Relaxed structures from a DFT study of Pt on Si's site near the interface of pseudomorphic Si0.75Ge0.25 on Si(001)

They can include metastable forms and reference structures, such as a clean host or a free molecule. Learned potentials proposed many of the starting structures, and made any amorphous part.

A periodic cell (Ge30PtSi209, charge +2), relaxed in HSE06:
240
Lattice="12.174 0 0 0 12.174 0 0 0 32.9198" pbc="T T T"
Si 7.915 0.598 0.686
Si 11.564 1.854 0.691
Si 3.037 3.031 0.71
Si 6.679 4.288 0.689
Ge 10.344 5.474 0.715
Si 1.83 6.683 0.708
Si 5.469 7.927 0.705
Ge 9.12 9.134 0.713
Ge 0.63 10.307 0.69
Si 4.27 11.565 0.715
Ge 0.013 0.025 2.086
Si 3.659 1.215 2.079
Ge 7.31 2.444 2.082
Si 10.97 3.631 2.106
Si 2.406 4.849 2.059
Si 6.107 6.111 2.053
Si 9.752 7.309 2.12
Si 1.231 8.477 2.108
Si 4.856 9.738 2.087
Si 8.469 10.979 2.087
Ge 4.249 5.497 3.436
Si 7.912 6.71 3.436
Si 1.865 0.61 3.466
Si 5.469 1.796 3.46
Si 9.165 3.028 3.476
Si 0.604 4.275 3.459
Si 11.583 7.892 3.476
Si 3.04 9.136 3.465
Si 6.668 10.353 3.461
Ge 10.305 11.569 3.497
Si 6.088 0.003 4.838
Si 3.61 7.318 4.84
Si 7.295 8.516 4.788
Si 10.975 9.708 4.827
Si 2.468 10.975 4.823
Si 9.72 1.245 4.895
Ge 1.21 2.434 4.869
Ge 4.869 3.625 4.876
Ge 8.534 4.878 4.853
Si 0.005 6.076 4.856
Si 7.886 0.642 6.223
Si 1.823 6.681 6.224
Ge 5.48 7.881 6.204
Ge 9.136 9.079 6.202
Ge 0.621 10.37 6.222
Si 4.262 11.618 6.199
Si 11.533 1.826 6.272
Si 3.031 3.049 6.285
Si 6.709 4.251 6.263
Si 10.384 5.463 6.252
Si 0 0.031 7.643
Si 3.658 1.225 7.621
Si 7.304 2.439 7.622
Si 10.957 3.65 7.641
Si 2.428 4.876 7.623
Si 6.079 6.048 7.626
Si 9.721 7.245 7.617
Si 1.209 8.498 7.58
Ge 4.883 9.787 7.595
Ge 8.543 10.979 7.613
Si 1.835 0.632 8.988
Si 5.479 1.856 8.982
Si 9.125 3.029 8.999
Si 0.613 4.265 9
Si 4.26 5.439 8.989
Si 7.904 6.644 8.973
Ge 11.554 7.916 8.999
Ge 3.007 9.144 8.996
Si 6.713 10.355 8.998
Si 10.379 11.579 9.026
Ge 6.124 0.027 10.377
Si 9.732 1.214 10.373
Si 1.256 2.454 10.36
Si 4.865 3.642 10.387
Si 8.479 4.842 10.355
Si 0.027 6.075 10.38
Ge 3.66 7.267 10.403
Ge 7.315 8.501 10.372
Si 10.952 9.762 10.409
Si 2.376 10.988 10.369
Ge 11.596 1.8 11.749
Ge 10.319 5.509 11.728
Si 7.957 0.627 11.795
Si 3.043 3.05 11.765
Si 6.683 4.256 11.757
Si 1.81 6.671 11.786
Si 5.5 7.868 11.791
Si 9.136 9.163 11.775
Si 0.608 10.343 11.762
Ge 4.221 11.58 11.756
Si 7.323 2.454 13.127
Si 2.449 4.869 13.149
Si 9.686 7.335 13.131
Si 1.241 8.525 13.112
Si 3.612 1.234 13.155
Ge 10.951 3.667 13.182
Si 6.093 6.067 13.164
Ge 4.886 9.714 13.173
Si 8.531 10.962 13.159
Si 0.011 12.128 13.164
Si 1.817 0.572 14.522
Ge 5.477 1.832 14.526
Si 9.091 3.072 14.54
Si 0.66 4.253 14.523
Si 4.258 5.472 14.531
Si 7.906 6.7 14.53
Ge 11.552 7.947 14.489
Si 3.018 9.106 14.537
Si 10.36 11.559 14.521
Si 6.729 10.359 14.553
Ge 9.712 1.214 15.913
Ge 1.23 2.416 15.928
Si 4.875 3.686 15.925
Si 8.506 4.885 15.906
Ge 12.163 6.084 15.928
Si 3.664 7.319 15.907
Si 7.311 8.522 15.897
Si 10.935 9.743 15.927
Si 2.453 10.928 15.906
Si 6.086 12.156 15.921
Si 7.873 0.595 17.308
Si 11.555 1.813 17.306
Si 3.078 3.064 17.292
Si 6.699 4.273 17.282
Si 10.321 5.441 17.298
Si 1.858 6.691 17.301
Si 5.489 7.917 17.269
Si 9.118 9.129 17.283
Si 0.603 10.362 17.27
Si 4.252 11.575 17.273
Si 7.295 2.441 18.647
Si 6.102 6.099 18.638
Si 9.748 7.298 18.621
Pt 1.224 8.528 18.647
Si 4.855 9.741 18.615
Si 8.496 10.943 18.649
Si 3.659 1.227 18.652
Si 10.948 3.633 18.671
Si 2.447 4.874 18.69
Si 12.168 12.159 18.683
Si 1.831 0.621 20.008
Si 5.479 1.829 20.015
Si 9.118 3.033 20.018
Si 0.605 4.252 20.013
Si 4.289 5.483 20.018
Si 7.923 6.699 20.019
Si 11.562 7.902 20.015
Si 3.05 9.144 20.026
Si 6.675 10.341 20.022
Si 10.322 11.558 20.013
Si 6.082 0.001 21.371
Si 9.73 1.213 21.378
Si 1.217 2.434 21.381
Si 4.875 3.65 21.379
Si 8.522 4.867 21.369
Si 0.028 6.076 21.375
Si 3.64 7.288 21.374
Si 7.301 8.52 21.369
Si 10.97 9.753 21.369
Si 2.412 10.973 21.377
Si 7.909 0.602 22.736
Si 11.561 1.822 22.731
Si 3.044 3.048 22.733
Si 6.698 4.261 22.736
Si 10.34 5.485 22.729
Si 5.48 7.922 22.736
Si 9.128 9.118 22.732
Si 0.606 10.348 22.748
Si 4.268 11.561 22.734
Si 1.828 6.699 22.751
Si 12.169 0.006 24.101
Si 3.643 1.218 24.09
Si 7.305 2.432 24.093
Si 10.963 3.654 24.088
Si 2.436 4.865 24.102
Si 6.08 6.083 24.091
Si 9.741 7.303 24.096
Si 1.216 8.524 24.105
Si 4.866 9.74 24.097
Si 8.528 10.956 24.092
Si 5.477 1.82 25.447
Si 9.13 3.046 25.448
Si 1.825 0.611 25.456
Si 0.607 4.263 25.456
Si 4.26 5.477 25.456
Si 7.908 6.696 25.451
Si 11.563 7.914 25.461
Si 3.043 9.132 25.459
Si 6.7 10.343 25.452
Si 10.347 11.565 25.459
Si 9.74 1.222 26.815
Si 1.216 2.438 26.816
Si 4.868 3.646 26.809
Si 8.517 4.866 26.81
Si 12.171 6.087 26.818
Si 3.651 7.304 26.813
Si 7.306 8.519 26.813
Si 10.956 9.741 26.819
Si 2.435 10.96 26.815
Si 6.086 12.172 26.81
Si 7.91 0.61 28.17
Si 11.566 1.829 28.177
Si 3.045 3.045 28.173
Si 6.691 4.254 28.171
Si 10.341 5.474 28.172
Si 1.826 6.698 28.173
Si 5.478 7.909 28.169
Si 9.129 9.132 28.176
Si 0.611 10.349 28.174
Si 4.261 11.566 28.174
Si 0.005 0.002 29.531
Si 3.653 1.22 29.535
Si 7.298 2.431 29.535
Si 10.954 3.653 29.54
Si 2.436 4.872 29.531
Si 6.077 6.081 29.529
Si 9.732 7.3 29.529
Si 1.221 8.524 29.533
Si 4.873 9.735 29.525
Si 8.52 10.961 29.533
Si 1.829 0.609 30.895
Si 5.474 1.827 30.904
Si 9.123 3.038 30.894
Si 0.615 4.264 30.892
Si 4.256 5.479 30.9
Si 7.901 6.694 30.884
Si 11.563 7.907 30.878
Si 3.055 9.125 30.89
Si 6.691 10.35 30.889
Si 10.351 11.573 30.886
Si 8.494 4.866 32.238
Si 0.019 6.097 32.245
Si 7.274 8.515 32.241
Si 10.952 9.734 32.219
Si 2.475 10.96 32.24
Si 9.742 1.218 32.26
Si 1.22 2.437 32.254
Si 4.856 3.654 32.264
Si 3.65 7.304 32.267
Si 6.086 12.171 32.259

A periodic cell (Ge30PtSi209, charge +1, net moment 1 μB), relaxed in HSE06:
240
Lattice="12.174 0 0 0 12.174 0 0 0 32.9198" pbc="T T T"
Si 7.915 0.598 0.685
Si 11.565 1.854 0.69
Si 3.039 3.031 0.709
Si 6.68 4.287 0.687
Ge 10.344 5.474 0.713
Si 1.831 6.683 0.706
Si 5.47 7.927 0.704
Ge 9.12 9.134 0.712
Ge 0.631 10.306 0.689
Si 4.271 11.565 0.713
Ge 0.013 0.025 2.087
Si 3.66 1.215 2.079
Ge 7.31 2.444 2.081
Si 10.969 3.632 2.105
Si 2.406 4.849 2.058
Si 6.107 6.111 2.052
Si 9.752 7.309 2.12
Si 1.231 8.477 2.108
Si 4.857 9.739 2.086
Si 8.469 10.979 2.087
Ge 4.248 5.499 3.436
Si 7.911 6.713 3.437
Si 1.864 0.612 3.467
Si 5.468 1.798 3.461
Si 9.163 3.03 3.477
Si 0.602 4.278 3.459
Si 11.581 7.895 3.477
Si 3.039 9.138 3.465
Si 6.668 10.355 3.462
Ge 10.304 11.571 3.498
Si 6.087 0.006 4.84
Si 3.609 7.321 4.84
Si 7.294 8.519 4.79
Si 10.973 9.711 4.829
Si 2.467 10.977 4.824
Si 9.717 1.247 4.897
Ge 1.206 2.437 4.87
Ge 4.867 3.628 4.878
Ge 8.531 4.881 4.855
Si 0.003 6.079 4.857
Si 7.883 0.646 6.226
Si 1.82 6.686 6.225
Ge 5.478 7.885 6.206
Ge 9.134 9.084 6.206
Ge 0.619 10.374 6.224
Si 4.259 11.622 6.202
Si 11.53 1.831 6.274
Si 3.026 3.054 6.286
Si 6.705 4.256 6.266
Si 10.381 5.468 6.254
Si 12.171 0.035 7.646
Si 3.651 1.231 7.621
Si 7.299 2.444 7.626
Si 10.954 3.656 7.644
Si 2.425 4.883 7.625
Si 6.076 6.053 7.629
Si 9.718 7.25 7.622
Si 1.205 8.502 7.583
Ge 4.88 9.791 7.6
Ge 8.539 10.983 7.619
Si 1.83 0.639 8.993
Si 5.469 1.863 8.982
Si 9.121 3.038 9.002
Si 0.61 4.274 9.003
Si 4.255 5.447 8.992
Si 7.899 6.651 8.979
Ge 11.551 7.922 9.004
Ge 3.002 9.15 9.001
Si 6.708 10.36 9.005
Si 10.376 11.586 9.032
Ge 6.108 0.035 10.377
Si 9.73 1.225 10.377
Si 1.252 2.464 10.362
Si 4.859 3.65 10.389
Si 8.478 4.849 10.362
Si 0.024 6.082 10.386
Ge 3.655 7.274 10.409
Ge 7.31 8.506 10.383
Si 10.948 9.769 10.415
Si 2.369 10.994 10.374
Ge 10.317 5.518 11.738
Si 7.942 0.64 11.784
Ge 11.593 1.816 11.755
Si 3.037 3.061 11.769
Si 6.676 4.265 11.76
Si 1.805 6.681 11.795
Si 5.491 7.877 11.802
Si 9.133 9.169 11.783
Si 0.602 10.35 11.771
Ge 4.211 11.584 11.766
Si 7.316 2.462 13.127
Si 9.695 7.345 13.146
Si 1.234 8.532 13.125
Si 8.508 10.98 13.144
Si 3.601 1.243 13.158
Ge 10.957 3.683 13.197
Si 2.446 4.878 13.157
Si 6.088 6.072 13.17
Ge 4.866 9.716 13.191
Si 0.002 12.141 13.163
Si 1.81 0.576 14.527
Ge 5.472 1.832 14.527
Si 9.084 3.086 14.539
Si 0.662 4.284 14.548
Si 4.255 5.478 14.542
Si 7.904 6.708 14.529
Ge 11.554 7.962 14.518
Si 10.329 11.583 14.497
Si 3.001 9.107 14.566
Si 6.72 10.364 14.552
Ge 9.701 1.232 15.91
Ge 1.226 2.426 15.928
Si 4.876 3.682 15.927
Si 8.51 4.898 15.909
Si 3.657 7.309 15.929
Si 7.308 8.528 15.896
Si 10.901 9.794 15.899
Si 2.412 10.934 15.923
Si 6.071 12.152 15.927
Ge 0.026 6.119 15.976
Si 7.865 0.598 17.306
Si 11.535 1.863 17.306
Si 3.089 3.027 17.297
Si 6.704 4.273 17.282
Si 10.322 5.474 17.3
Si 5.496 7.908 17.266
Si 9.113 9.146 17.273
Si 0.516 10.432 17.267
Si 4.237 11.545 17.276
Si 1.906 6.672 17.394
Si 7.295 2.441 18.648
Si 6.112 6.094 18.642
Si 9.76 7.329 18.62
Pt 1.226 8.586 18.573
Si 4.848 9.713 18.621
Si 8.489 10.949 18.65
Si 12.136 0.048 18.665
Si 3.662 1.196 18.652
Si 10.943 3.671 18.67
Si 2.479 4.82 18.694
Si 1.822 0.6 19.999
Si 5.482 1.814 20.013
Si 9.122 3.038 20.015
Si 0.617 4.247 20.014
Si 4.307 5.459 20.026
Si 7.938 6.704 20.012
Si 11.614 7.927 19.969
Si 3.038 9.047 20.003
Si 6.669 10.33 20.017
Si 10.319 11.568 20.007
Si 0.038 6.094 21.349
Si 10.978 9.749 21.345
Si 2.41 10.922 21.333
Si 9.728 1.215 21.377
Si 1.22 2.419 21.375
Si 4.888 3.632 21.384
Si 8.531 4.871 21.367
Si 3.674 7.264 21.389
Si 7.308 8.515 21.37
Si 6.084 12.161 21.369
Si 7.91 0.595 22.734
Si 11.564 1.816 22.728
Si 3.047 3.036 22.73
Si 6.711 4.253 22.737
Si 10.361 5.485 22.713
Si 1.838 6.688 22.741
Si 5.498 7.904 22.744
Si 9.143 9.116 22.717
Si 0.611 10.34 22.731
Si 4.254 11.538 22.708
Si 3.646 1.198 24.076
Si 7.311 2.424 24.093
Si 10.968 3.652 24.08
Si 2.439 4.856 24.096
Si 6.096 6.072 24.098
Si 9.751 7.298 24.084
Si 1.222 8.516 24.092
Si 4.871 9.731 24.087
Si 8.536 10.947 24.084
Si 0.002 12.169 24.091
Si 1.828 0.603 25.448
Si 5.477 1.81 25.438
Si 9.14 3.039 25.444
Si 7.924 6.687 25.449
Si 6.704 10.338 25.442
Si 0.612 4.255 25.452
Si 4.265 5.47 25.451
Si 11.57 7.908 25.452
Si 3.047 9.126 25.45
Si 10.353 11.558 25.452
Si 9.747 1.215 26.809
Si 1.221 2.43 26.81
Si 4.87 3.637 26.802
Si 8.526 4.859 26.809
Si 0.002 6.081 26.812
Si 3.655 7.298 26.806
Si 7.311 8.514 26.805
Si 10.961 9.733 26.812
Si 2.439 10.953 26.809
Si 6.091 12.165 26.803
Si 7.914 0.606 28.164
Si 11.571 1.824 28.173
Si 3.048 3.039 28.169
Si 6.695 4.249 28.164
Si 10.349 5.469 28.171
Si 1.83 6.693 28.168
Si 5.483 7.904 28.161
Si 9.133 9.128 28.17
Si 0.615 10.344 28.169
Si 4.265 11.561 28.168
Si 3.656 1.215 29.531
Si 7.301 2.426 29.53
Si 10.96 3.648 29.538
Si 2.439 4.868 29.527
Si 6.081 6.076 29.522
Si 9.735 7.296 29.524
Si 1.224 8.52 29.529
Si 4.876 9.73 29.52
Si 8.524 10.957 29.529
Si 0.009 12.17 29.528
Si 1.832 0.606 30.892
Si 5.477 1.824 30.899
Si 9.126 3.035 30.89
Si 0.619 4.261 30.89
Si 4.258 5.477 30.896
Si 7.903 6.692 30.88
Si 11.565 7.905 30.875
Si 3.057 9.122 30.887
Si 6.693 10.348 30.885
Si 10.354 11.571 30.883
Si 8.495 4.863 32.235
Si 0.021 6.095 32.243
Si 7.275 8.512 32.238
Si 10.954 9.732 32.217
Si 2.477 10.957 32.238
Si 9.744 1.215 32.257
Si 1.222 2.434 32.252
Si 4.858 3.651 32.261
Si 3.652 7.301 32.264
Si 6.088 12.168 32.256

A periodic cell (Ge30PtSi209), relaxed in HSE06:
240
Lattice="12.174 0 0 0 12.174 0 0 0 32.9198" pbc="T T T"
Si 7.915 0.598 0.683
Si 11.564 1.854 0.689
Si 3.039 3.031 0.708
Si 6.68 4.288 0.685
Ge 10.343 5.474 0.711
Si 1.83 6.683 0.705
Si 5.47 7.927 0.702
Ge 9.12 9.134 0.71
Ge 0.63 10.307 0.687
Si 4.272 11.565 0.712
Ge 0.012 0.025 2.087
Si 3.661 1.215 2.079
Ge 7.31 2.444 2.081
Si 10.968 3.632 2.105
Si 2.406 4.849 2.059
Si 6.107 6.111 2.052
Si 9.751 7.309 2.12
Si 1.231 8.477 2.108
Si 4.857 9.739 2.086
Si 8.469 10.979 2.087
Ge 4.249 5.498 3.438
Si 7.91 6.713 3.439
Si 1.865 0.611 3.467
Si 5.469 1.797 3.463
Si 9.163 3.03 3.479
Si 0.601 4.278 3.459
Si 11.581 7.895 3.478
Si 3.04 9.137 3.467
Si 6.668 10.354 3.464
Ge 10.303 11.57 3.499
Si 6.087 0.005 4.844
Si 3.61 7.321 4.843
Si 7.294 8.518 4.795
Si 10.972 9.71 4.832
Si 2.468 10.976 4.826
Si 9.717 1.247 4.9
Ge 1.207 2.436 4.87
Ge 4.868 3.627 4.881
Ge 8.531 4.88 4.858
Si 0.003 6.079 4.86
Si 7.884 0.645 6.232
Si 1.82 6.685 6.228
Ge 5.478 7.883 6.213
Ge 9.134 9.083 6.212
Ge 0.619 10.372 6.227
Si 4.26 11.619 6.206
Si 11.531 1.829 6.277
Si 3.026 3.052 6.289
Si 6.706 4.254 6.272
Si 10.382 5.468 6.259
Si 3.65 1.229 7.624
Si 7.3 2.442 7.633
Si 10.957 3.655 7.646
Si 2.425 4.881 7.629
Si 6.076 6.05 7.638
Si 9.718 7.249 7.629
Si 1.206 8.5 7.588
Ge 4.881 9.789 7.608
Ge 8.539 10.983 7.628
Si 12.172 0.033 7.65
Si 1.829 0.635 8.998
Si 5.465 1.86 8.986
Si 9.126 3.035 9.006
Si 0.613 4.272 9.009
Si 4.254 5.443 9.001
Si 7.9 6.65 8.989
Ge 11.553 7.92 9.012
Ge 3.002 9.148 9.009
Si 6.709 10.358 9.016
Si 10.379 11.585 9.04
Ge 6.1 0.033 10.384
Si 9.735 1.225 10.385
Si 1.252 2.46 10.367
Si 4.855 3.643 10.398
Si 8.488 4.846 10.366
Si 0.027 6.08 10.395
Ge 3.654 7.271 10.419
Ge 7.311 8.505 10.398
Si 10.95 9.767 10.423
Si 2.367 10.99 10.383
Si 7.939 0.64 11.781
Ge 11.597 1.819 11.77
Si 3.033 3.049 11.783
Si 6.684 4.259 11.755
Ge 10.323 5.519 11.751
Si 1.806 6.679 11.809
Si 5.487 7.876 11.815
Si 9.139 9.165 11.797
Si 0.602 10.345 11.784
Ge 4.206 11.577 11.78
Si 7.317 2.46 13.129
Si 1.234 8.528 13.145
Si 8.499 10.984 13.142
Si 3.588 1.228 13.179
Ge 10.971 3.689 13.215
Si 2.45 4.872 13.165
Si 6.103 6.061 13.162
Si 9.714 7.346 13.166
Ge 4.848 9.71 13.213
Si -0.001 12.138 13.173
Ge 5.474 1.819 14.529
Si 9.084 3.093 14.542
Si 4.278 5.461 14.528
Si 7.911 6.707 14.529
Si 10.313 11.591 14.493
Si 1.801 0.545 14.561
Si 0.67 4.304 14.575
Ge 11.565 7.968 14.557
Si 2.991 9.093 14.602
Si 6.715 10.361 14.552
Ge 9.694 1.24 15.912
Ge 1.226 2.423 15.931
Si 4.886 3.669 15.927
Si 8.525 4.907 15.916
Si 3.684 7.267 15.919
Si 7.309 8.526 15.893
Si 10.886 9.824 15.902
Si 6.059 12.139 15.934
Ge 0.081 6.143 16.034
Si 2.36 10.894 15.987
Si 7.857 0.599 17.305
Si 11.519 1.906 17.309
Si 3.108 2.98 17.297
Si 6.713 4.271 17.28
Si 10.332 5.513 17.307
Si 5.508 7.893 17.258
Si 9.1 9.161 17.266
Si 4.23 11.506 17.284
Si 0.425 10.442 17.355
Si 2.014 6.639 17.451
Pt 1.235 8.567 18.5
Si 7.296 2.441 18.649
Si 6.113 6.085 18.643
Si 9.745 7.359 18.627
Si 4.864 9.685 18.627
Si 12.103 0.107 18.664
Si 3.668 1.159 18.653
Si 10.937 3.708 18.671
Si 2.515 4.757 18.687
Si 8.488 10.959 18.653
Si 11.613 8.023 19.908
Si 3.031 8.979 19.939
Si 1.813 0.59 19.995
Si 5.483 1.803 20.012
Si 9.12 3.052 20.014
Si 0.626 4.265 20.007
Si 4.317 5.437 20.03
Si 7.933 6.711 20.008
Si 6.674 10.327 20.013
Si 10.307 11.595 20.014
Si 0.042 6.155 21.291
Si 10.951 9.765 21.344
Si 2.406 10.874 21.285
Si 9.716 1.232 21.382
Si 1.22 2.424 21.364
Si 4.899 3.62 21.388
Si 8.533 4.883 21.365
Si 3.69 7.258 21.377
Si 7.306 8.517 21.373
Si 6.08 12.153 21.368
Si 7.901 0.6 22.736
Si 11.565 1.824 22.723
Si 3.046 3.035 22.724
Si 6.718 4.254 22.738
Si 10.384 5.508 22.681
Si 1.837 6.694 22.715
Si 5.497 7.9 22.74
Si 9.135 9.129 22.719
Si 0.608 10.341 22.707
Si 4.231 11.525 22.682
Si 3.642 1.189 24.061
Si 7.31 2.427 24.096
Si 10.971 3.67 24.061
Si 2.435 4.865 24.079
Si 6.098 6.075 24.096
Si 9.753 7.303 24.072
Si 1.22 8.519 24.074
Si 4.865 9.732 24.075
Si 8.527 10.952 24.086
Si 0.004 12.168 24.076
Si 1.825 0.604 25.44
Si 5.47 1.81 25.43
Si 9.146 3.047 25.434
Si 0.612 4.261 25.442
Si 4.26 5.473 25.441
Si 7.93 6.688 25.441
Si 11.572 7.911 25.44
Si 3.042 9.128 25.439
Si 6.693 10.342 25.437
Si 10.355 11.561 25.443
Si 9.751 1.219 26.8
Si 1.22 2.433 26.801
Si 4.864 3.639 26.793
Si 8.528 4.861 26.804
Si 0.002 6.085 26.804
Si 3.652 7.301 26.798
Si 7.31 8.516 26.796
Si 10.962 9.735 26.803
Si 2.437 10.954 26.801
Si 6.086 12.168 26.799
Si 7.915 0.609 28.155
Si 11.572 1.826 28.167
Si 3.045 3.041 28.163
Si 6.692 4.25 28.155
Si 10.35 5.471 28.165
Si 1.829 6.696 28.163
Si 5.482 7.905 28.153
Si 9.132 9.13 28.161
Si 0.614 10.346 28.163
Si 4.261 11.563 28.164
Si 3.654 1.218 29.527
Si 7.301 2.428 29.523
Si 10.96 3.65 29.534
Si 2.438 4.87 29.522
Si 6.079 6.077 29.516
Si 9.734 7.299 29.518
Si 1.223 8.522 29.524
Si 4.875 9.731 29.514
Si 8.524 10.96 29.521
Si 0.008 12.172 29.523
Si 1.83 0.607 30.89
Si 5.476 1.825 30.895
Si 9.125 3.037 30.886
Si 0.618 4.263 30.888
Si 4.258 5.478 30.892
Si 7.902 6.693 30.874
Si 11.564 7.906 30.872
Si 3.057 9.123 30.883
Si 6.693 10.349 30.879
Si 10.353 11.572 30.879
Si 8.494 4.865 32.231
Si 0.02 6.096 32.241
Si 7.274 8.513 32.234
Si 10.953 9.734 32.215
Si 2.477 10.958 32.236
Si 9.743 1.217 32.254
Si 1.222 2.436 32.251
Si 4.857 3.652 32.259
Si 3.651 7.302 32.262
Si 6.087 12.169 32.253
